When the gas-phase reaction TaF4(NiPr2) → TaF4 + NiPr2 is calculated with r²SCAN-D4//PBE0-D3(BJ) (remark: not checked against measurements), the bond dissociation enthalpy at 298 K is 342.2 kJ/mol.